DFT results

[HISS] O vacancy binding two H atoms in amorphous In-Ga-Zn-O (In:Ga:Zn = 3:2:1), EF at the CBM, chemical potentials referenced to ½O2 and ½H2 (remark: a learned potential made the glass; not checked against measurements): standard deviation of the site-dependent formation energy for the charge state q = +2 = 0.40 eV, standard deviation of the site-dependent formation energy for the charge state q = 0 = 0.44 eV
[HSE06] interstitial hydrogen in amorphous indium zinc oxide (In:Zn = 1:1), EF at the CBM, referenced to ½H2 (remark: a learned potential made the glass; not checked against measurements; some of its traps are shallow in r2SCAN, and may ionise in a larger cell): standard deviation of the site-dependent formation energy for the charge state q = -1 = 0.55 eV, site-to-site standard deviation of the defect formation energy (q = -1, hydride only for q = -1) = 0.36 eV
[HSE06] Cl dopant at the O site of amorphous In-Ga-O with cation ratio In:Ga = 2:1, EF at the CBM, chemical potentials referenced to ½Cl2 and ½O2 (remark: a learned potential made the glass; not checked against measurements; some sites trap no further electrons): standard deviation of the site-dependent formation energy for the charge state q = +1 = 0.33 eV
[HSE06] F dopant at the O site of amorphous In-Zn-O with cation ratio In:Zn = 1:5, EF at the CBM, chemical potentials referenced to ½F2 and ½O2 (remark: a learned potential made the glass; not checked against measurements): standard deviation of the site-dependent formation energy for the charge state q = +1 = 0.34 eV
[r2SCAN] interstitial fluorine in low-density amorphous InGaZnO4 (4.75 g/cm³), EF at the CBM, referenced to ½F2 (remark: a learned potential made the glass; not checked against measurements): standard deviation of the site-dependent formation energy for the charge state q = -1 = 0.21 eV
[DD-PBE0] substitutional N at the O site in a-InGaZnO with In:Ga:Zn = 2:1:2, EF at the CBM, chemical potentials referenced to ½N2 and ½O2 (remark: a learned potential made the glass; not checked against measurements, and a related check on crystals missed): standard deviation of the site-dependent formation energy for the charge state q = +1 = 0.45 eV, standard deviation of the site-dependent formation energy for the charge state q = -1 = 0.29 eV
[HSE06 (relaxed in HSE06)] Cl dopant at the O site of amorphous In-Ga-O with cation ratio In:Ga = 1:1, EF at the CBM, chemical potentials referenced to ½Cl2 and ½O2 (remark: a learned potential made the glass; not checked against measurements; some of its traps are shallow in r2SCAN, and may ionise in a larger cell): standard deviation of the site-dependent formation energy for the charge state q = -1 = 0.53 eV
[HSE06 (relaxed in HSE06)] substitutional F at the O site in a-InGaZnO with In:Ga:Zn = 3:1:2, EF at the CBM, chemical potentials referenced to ½F2 and ½O2 (remark: a learned potential made the glass; not checked against measurements; some sites trap no further electrons; some of its traps are shallow in r2SCAN, and may ionise in a larger cell): standard deviation of the site-dependent formation energy for the charge state q = -1 = 0.63 eV
[HISS] a-In-Ga-Zn-O (In:Ga:Zn = 2:1:1) containing an Cl_i defect, EF at the CBM, referenced to ½Cl2 (remark: a learned potential made the glass; not checked against measurements): standard deviation of the site-dependent formation energy for the charge state q = -1 = 0.68 eV
[HISS] V_O in a-In-Ga-O (In:Ga = 3:1), EF at the CBM, referenced to ½O2 (remark: a learned potential made the glass; not checked against measurements; some of its traps are shallow in r2SCAN, and may ionise in a larger cell): standard deviation of the site-dependent formation energy for the charge state q = 0 = 0.45 eV
[HISS] interstitial fluorine in amorphous indium zinc oxide (In:Zn = 1:2), EF at the CBM, referenced to ½F2 (remark: a learned potential made the glass; not checked against measurements): standard deviation of the site-dependent formation energy for the charge state q = -1 = 0.23 eV
[HISS] V_O in a-In-Ga-O (In:Ga = 1:2), EF at the CBM, referenced to ½O2 (remark: a learned potential made the glass; not checked against measurements): standard deviation of the site-dependent formation energy for the charge state q = +2 = 0.89 eV
[HSE06 (relaxed in HSE06)] an O vacancy holding two H in amorphous In-Ga-Zn oxide (In:Ga:Zn = 5:1:3), Fermi level at the conduction band minimum, against ½O2 and ½H2 (remark: a learned potential made the glass; not checked against measurements): standard deviation of the site-dependent formation energy for the charge state q = +2 = 0.34 eV, standard deviation of the site-dependent formation energy for the charge state q = 0 = 0.59 eV
[HSE06 (relaxed in HSE06)] interstitial O in amorphous In2O3, Fermi level at the conduction band minimum, against ½O2 (remark: a learned potential made the glass; not checked against measurements, and a related check on crystals missed): standard deviation of the site-dependent formation energy for the charge state q = 0 = 0.25 eV, standard deviation of the site-dependent formation energy for the charge state q = -1 = 0.34 eV, standard deviation of the site-dependent formation energy for the charge state q = -2 = 0.49 eV
[r2SCAN] Cl on O's site in amorphous In-Ga-Zn oxide (In:Ga:Zn = 4:1:1), Fermi level at the conduction band minimum, against ½Cl2 and ½O2 (remark: a learned potential made the glass; not checked against measurements; some sites trap no further electrons): standard deviation of the site-dependent formation energy for the charge state q = +1 = 0.44 eV
[HISS] interstitial fluorine in amorphous indium zinc oxide (In:Zn = 5:1), EF at the CBM, referenced to ½F2 (remark: a learned potential made the glass; not checked against measurements): standard deviation of the site-dependent formation energy for the charge state q = -1 = 0.32 eV